DFT results

Q: What does PBEsol give for tetragonal hafnium titanium oxide (HfTi$_{3}$O$_{8}$) (space group I$\bar{4}$2m)?
A: The ρ$_{calc}$ is 6.216 g cm⁻³, the average nearest-neighbor distance is 1.897 Å, the a-axis length is 4.834 Å, the unit-cell edge length c is 10.29 Å, the average distance d$_{avg}$ from Hf to the 4 nearest atoms is 2.060 Å and the average distance d$_{avg}$ from Ti to the 4 nearest atoms is 1.893 Å.

Task: estimate the PBEsol result for orthorhombic hafnium vanadium carbide (Hf$_{2}$VC$_{3}$) (space group Immm).
Answer: ρ$_{calc}$ 10.99 g cm⁻³, average nearest-neighbor distance 2.201 Å, a-axis length 3.160 Å, unit-cell parameter b 4.489 Å, unit-cell edge length c 9.459 Å and average distance d$_{avg}$ from Hf to the 6 nearest atoms 2.258 Å

Task: estimate the PBEsol result for In3GaSb4 (space group P-43m).
Answer: ρ$_{calc}$ 5.703 g cm⁻³, average nearest-neighbor distance 2.726 Å, a-axis length 6.402 Å, average distance d$_{avg}$ from In to the 4 nearest atoms 2.805 Å and average distance d$_{avg}$ from Ga to the 4 nearest atoms 2.678 Å

Task: estimate the PBE result for tetragonal cobalt nickel ruthenium silicide (Co$_{2}$NiRuSi$_{8}$) (space group P4/mmm).
Answer: ρ$_{calc}$ 5.140 g cm⁻³, average nearest-neighbor distance 2.339 Å, a-axis length 5.420 Å, unit-cell edge length c 5.524 Å, average distance d$_{avg}$ from Ni to the 8 nearest atoms 2.369 Å and average distance d$_{avg}$ from Co to the 8 nearest atoms 2.328 Å

Task: estimate the PBE result for tetragonal strontium hafnium zirconium oxide (Sr$_{2}$HfZrO$_{6}$) (space group I4/m).
Answer: ρ$_{calc}$ 6.397 g cm⁻³, average nearest-neighbor distance 2.196 Å, a-axis length 5.794 Å, unit-cell edge length c 8.366 Å, average distance d$_{avg}$ from Zr to the 6 nearest atoms 2.106 Å and average distance d$_{avg}$ from Hf to the 6 nearest atoms 2.088 Å

Task: estimate the r²SCAN result for orthorhombic CuAg$_{5}$GaSn intermetallic (space group Amm2).
Answer: ρ$_{calc}$ 9.563 g cm⁻³, average nearest-neighbor distance 2.839 Å, a-axis length 4.611 Å, unit-cell parameter b 5.828 Å, unit-cell edge length c 10.23 Å and average distance d$_{avg}$ from Cu to the 12 nearest atoms 2.886 Å

Q: What does PBEsol give for tetragonal ScGe$_{2}$NbO$_{8}$ (space group I$\bar{4}$m2)?
A: The ρ$_{calc}$ is 5.089 g cm⁻³, the average nearest-neighbor distance is 1.802 Å, the a-axis length is 6.572 Å, the unit-cell edge length c is 6.211 Å and the average distance d$_{avg}$ from Ge to the 4 nearest atoms is 1.750 Å.

In the lab, GeO2 (phase not stated) shows a density of 4.3 g/cm³.
Task: estimate the PBEsol result for triclinic GeO$_{2}$ (germania) (space group P1).
Answer: ρ$_{calc}$ 2.963 g cm⁻³, a-axis length 5.155 Å, unit-cell parameter b 7.444 Å and unit-cell edge length c 7.449 Å

Task: estimate the PBEsol result for L12 Co$_{3}$Al.
Answer: ρ$_{calc}$ 7.641 g cm⁻³, average nearest-neighbor distance 2.502 Å, a-axis length 3.538 Å, average distance d$_{avg}$ from Al to the 12 nearest atoms 2.502 Å and average distance d$_{avg}$ from Co to the 12 nearest atoms 2.502 Å

Task: estimate the r²SCAN result for monoclinic Zn$_{4}$Cd$_{2}$S$_{3}$TeSe$_{2}$ (space group Cm).
Answer: ρ$_{calc}$ 5.033 g cm⁻³, average nearest-neighbor distance 2.432 Å, a-axis length 13.54 Å, unit-cell parameter b 4.062 Å, unit-cell edge length c 11.53 Å and β angle of the conventional unit cell 115.4 degrees

Q: What does PBEsol give for cubic barium strontium chloride (Ba$_{3}$SrCl$_{8}$) (space group Pm$\bar{3}$m)?
A: The ρ$_{calc}$ is 3.558 g cm⁻³, the average nearest-neighbor distance is 3.055 Å, the a-axis length is 7.150 Å, the average distance d$_{avg}$ from Sr to the 8 nearest atoms is 3.034 Å and the average distance d$_{avg}$ from Ba to the 8 nearest atoms is 3.117 Å.

Task: estimate the r²SCAN result for triclinic NbTaY$_{3}$La$_{3}$O$_{14}$ (space group P1).
Answer: ρ$_{calc}$ 6.361 g cm⁻³, average nearest-neighbor distance 2.106 Å, a-axis length 6.543 Å, unit-cell parameter b 6.573 Å, unit-cell edge length c 7.646 Å and average distance d$_{avg}$ from Ta to the 6 nearest atoms 1.989 Å

Task: estimate the PBEsol result for SnGeO4 (space group I41md).
Answer: ρ$_{calc}$ 6.538 g cm⁻³, average nearest-neighbor distance 1.918 Å, a-axis length 6.520 Å, unit-cell edge length c 6.102 Å, average distance d$_{avg}$ from Sn to the 6 nearest atoms 2.042 Å and average distance d$_{avg}$ from Ge to the 6 nearest atoms 1.932 Å

Q: What does PBEsol give for cubic zirconium tantalum carbide (ZrTa$_{3}$C$_{4}$) (space group Pm$\bar{3}$m)?
A: The ρ$_{calc}$ is 12.49 g cm⁻³, the average nearest-neighbor distance is 2.246 Å, the a-axis length is 4.493 Å, the average distance d$_{avg}$ from Ta to the 6 nearest atoms is 2.246 Å and the average distance d$_{avg}$ from Zr to the 6 nearest atoms is 2.246 Å.

Task: estimate the PBE+D3(BJ) result for orthorhombic Sb$_{4}$Se$_{3}$S$_{3}$ (space group Pmn2$_{1}$).
Answer: ρ$_{calc}$ 5.442 g cm⁻³, average nearest-neighbor distance 2.601 Å, a-axis length 3.917 Å, unit-cell parameter b 11.48 Å, unit-cell edge length c 11.13 Å and average nearest-neighbor distance for selenium atoms 2.695 Å

Q: What does PBEsol give for cubic silver tantalum selenide (Ag$_{3}$TaSe$_{4}$) (space group P$\bar{4}$3m)?
A: The ρ$_{calc}$ is 5.982 g cm⁻³, the average nearest-neighbor distance is 2.516 Å, the a-axis length is 6.107 Å and the average distance d$_{avg}$ from Ag to the 4 nearest atoms is 2.592 Å.

Q: What does r²SCAN give for monoclinic ZnMg$_{3}$Se$_{2}$S$_{2}$ (space group Cm)?
A: The ρ$_{calc}$ is 3.180 g cm⁻³, the average nearest-neighbor distance is 2.433 Å, the a-axis length is 14.96 Å, the unit-cell parameter b is 4.046 Å, the unit-cell edge length c is 7.038 Å and the β angle of the conventional unit cell is 117.9 degrees.

Q: What does PBEsol give for cubic B$_{4}$As$_{3}$N (space group P$\bar{4}$3m)?
A: The ρ$_{calc}$ is 5.117 g cm⁻³, the average nearest-neighbor distance is 1.836 Å, the a-axis length is 4.506 Å, the average distance d$_{avg}$ from As to the 4 nearest atoms is 2.044 Å and the average distance d$_{avg}$ from N to the 4 nearest atoms is 1.710 Å.

Task: estimate the r²SCAN result for monoclinic SnCSi$_{4}$ (space group Cm).
Answer: ρ$_{calc}$ 3.427 g cm⁻³, average nearest-neighbor distance 2.129 Å, a-axis length 10.56 Å, unit-cell parameter b 3.613 Å, unit-cell edge length c 12.36 Å and β angle of the conventional unit cell 91.90 degrees

Q: What does PBE give for GaAlNP (space group P2221)?
A: The ρ$_{calc}$ is 3.788 g cm⁻³, the average nearest-neighbor distance is 2.085 Å, the a-axis length is 4.977 Å, the unit-cell parameter b is 4.981 Å, the unit-cell edge length c is 5.011 Å and the average distance d$_{avg}$ from P to the 4 nearest atoms is 2.306 Å.

Q: What does PBEsol give for monoclinic ZrHfGe$_{2}$O$_{8}$ (space group Pm)?
A: The ρ$_{calc}$ is 6.669 g cm⁻³, the average nearest-neighbor distance is 1.841 Å, the a-axis length is 5.473 Å, the unit-cell parameter b is 3.637 Å, the unit-cell edge length c is 6.913 Å and the β angle of the conventional unit cell is 100.7 degrees.

In experiments on Fe2GeO4 (Fd-3m), the density is 5.51 g/cm³ (spinel, X-ray density, natural brunogeierite) and a = 8.411 Å (spinel, normal spinel).
Q: What does PBEsol give for spinel iron orthogermanate?
A: The ρ$_{calc}$ is 5.682 g cm⁻³, the average nearest-neighbor distance is 1.875 Å, the a-axis length is 8.342 Å and the average distance d$_{avg}$ from Ge to the 4 nearest atoms is 1.786 Å.

Q: What does PBEsol give for Hf3ZrSi4C8 (space group Cm)?
A: The ρ$_{calc}$ is 6.870 g cm⁻³, the average nearest-neighbor distance is 1.954 Å, the a-axis length is 21.63 Å, the unit-cell parameter b is 3.290 Å, the unit-cell edge length c is 5.817 Å and the β angle of the conventional unit cell is 102.8 degrees.

Task: estimate the PBE result for monoclinic Si$_{6}$CSn$_{2}$Ge$_{3}$ (space group Cm).
Answer: ρ$_{calc}$ 4.150 g cm⁻³, average nearest-neighbor distance 2.307 Å, a-axis length 17.00 Å, unit-cell parameter b 3.865 Å, unit-cell edge length c 7.943 Å and β angle of the conventional unit cell 102.9 degrees